crystal	system	functional	remark	average bond length d_avg of surface O coordinated to 4 metal atoms [Å]	average Bader charge on surface O atoms bonded to 4 cations [e]
slab model of the antipolar orthorhombic Pbca Hf0.5Zr0.5O2 (001) surface (free-standing, 6 cation layers)	indexed on a 10.0 × 5.2 × 5.1 Å cell, Hf and Zr in alternate planes, with 2 × (O replaced by NH) on each face per 53 Å² cell	r²SCAN+rVV10	not checked against measurements	2.22	-1.35